DFT results

2H-aluminum nitride, (Ca_Al–Sc_Al) defect complex, charge 0, spin 1/2, about C1 symmetry, nucleus: N with 3 Al at 1.90 to 1.93 Å and 1 Ca at 2.23 Å, with the most spin
functional: DD-PBE0 on HSE06 geometries
isotropic ¹⁴N hfcc: 22.8 MHz
axial part b of the ¹⁴N hyperfine interaction (A∥ = a_iso + 2b): 35.6 MHz
CQ(¹⁴N): 5.10 MHz
spin-up minus spin-down electron count in the atom's Voronoi cell: 0.748 electrons